Calculated properties

crystal & system & functional & remark & result \\
\hline
α-cristobalite SiO2(101) with 4.9 single silanols per nm² & reaction Ga-O-H* + Sn(NMe2)4 → Ga-O-Sn(NMe2)3* + HNMe2 (next cycle's ligand exchange; following O-H* + GaMe3 → O-GaMe2* + CH4 and then O-GaMe2* + H2O → O-GaMe(OH)* + CH4 and then O-GaMe(OH)* + H2O → O-Ga(OH)2* + CH4; the grafted Ga is bonded to one O and one OH of the surface), 1.63 nm² cell & rev-vdW-DF2//r2SCAN+rVV10 & not checked against measurements; the starting surface has a lower form & net energy change from isolated reactants to isolated products -1.38 eV; energy of the adsorbed products relative to the separated reactants, prior to desorption -2.49 eV; energy change on desorption of the product molecule (adsorbed → gas) 1.11 eV \\
fluorinated m-HfO2(001) with a bridging-F coverage of 7.6 nm⁻², subsequently modified by exchanging O for 2 F at 0.9 nm⁻² & recoil ejection of HfF4 from the surface, kick along the outward normal to the group HfF4 as a whole with ligands that it shared with its neighbours, which has 3 Hf-O and 3 F-Hf bonds to the surface and whose Hf lies 1.70 Å below the highest atom, 1.06 nm² cell at 0 K & r2SCAN molecular dynamics & not checked against measurements; may be off, as the trajectory didn't conserve energy well; the threshold for a recoil of one of its atoms alone could be quite different & threshold energy for recoil ejection 12.4 eV; threshold recoil energy normalized to the frozen-atom removal energy 1.09 \\
a-Si3N4 with 4.3 F/nm² and 4.3 NH/nm² & O atom (bonded to N of the surface) of reacted O3 (split into O (on N) and O2 (on Si)), coverage 0.86 per nm² & PBEsol ΔSCF on r2SCAN+rVV10 geometries & its lab check passed, but had no case like this; one small patch, and a learned potential made the glass; the surface is metastable, as it has a lower form; other products may be lower; less sure, as electrons probably drifted into a level that the hole pulls down & O 1s BE (vs. E_vac of the adsorbate-free surface, one-point calibration to experiment) 537.64 eV \\
BH2OC(CH3)(CHC(CH3)(O))* → BHOC(CH3)(CHC(CH3)(O))* + H* on Mo(321) & - & harmonic transition-state theory on optB88-vdW//rev-vdW-DF2 & the same calculation in rev-vdW-DF2 missed its lab check on barriers; a lower, chelated state may have been missed & log10 of the forward rate coefficient in s⁻¹ at 200 °C 11.5; log10 of the forward rate coefficient in s⁻¹ at 300 °C 11.8; log10 of the forward rate coefficient in s⁻¹ at 400 °C 12.0 \\